First-principles data

Crystal, Symmetry, System, Method, Remark, Result
(001)-oriented CuRu6Ta5 surface, "Immm, #71", 19.7 Å film, DFT (r2SCAN), -, DOS within ~0.2 eV of E_F 0.522 states/eV per atom
ZrReSe4, C2/m, -, DFT (r2SCAN), -, DOS within ~0.4 eV of E_F 0.450 states/eV per atom
BIr, "Cmcm, #63", "Mn on the Ir site, 1 in 16", DFT (r2SCAN), -, "a 3.983 Å; lattice constant b 5.828 Å; c 3.894 Å; ⟨d_NN⟩ (dopant site, 5-fold coordination) 2.027 Å; change in average atomic volume -1.719 %"
LiRuBi2O6, P21/c, "neutral Bi-on-Li antisite, 40-atom cell", DFT (r2SCAN), not the ground state, average outward movement of the atoms coordinating the defect site 0.083 Å; greatest distance moved by any host atom 0.223 Å
wurtzite BP, P63mc, "(10-10) surface, 13.8 Å film", DFT (LDA), doubtful: it includes the strain energy of another functional's geometry, γ_surf 1.77 J m-2
NbW2MoS8, Pmm2, "Bi substituting for W (site 2 of 2), 1 in 4", DFT (LDA), -, DOS within ~0.4 eV of E_F 0.423 states/eV per atom
(110)-oriented AlMnSi surface, "I4mm, #107", 4.2 Å film, vdW-DF-C09, -, maximum site-projected spin moment 2.044 Bohr magnetons
Bi5Ca8S, "I-4, #82", "neutral Bi-site vacancy (site 1 of 2), 28-atom cell, from the pure elements", DFT (PBEsol), -, formation energy E_f 1.49 eV
AsGa6P3Sb2, "P3m1, #156", "Sn on the Sb site (site 2 of 2), 1 in 6", DFT (PBEsol), -, substitution energy 0.46 eV
Ba2Pd4Sb3Sc, "P-4m2, #115", -, r²SCAN+SOC, -, DOS within ~0.4 eV of E_F 0.541 states/eV per atom
Nb2PtTe6, "C2/m, #12", -, BEEF-vdW, -, ΔE_f -0.38 eV atom⁻¹
Co3Ga2Y, "P6/mmm, #191", "Zr on the Y site (6-fold site), 1 in 6", DFT (r2SCAN), -, DOS within ~0.4 eV of E_F 0.659 states/eV per atom; spin polarization P close to the Fermi level -31.51 %; total spin moment m_s of the cell 20.14 Bohr magnetons; maximum site-projected spin moment 1.858 Bohr magnetons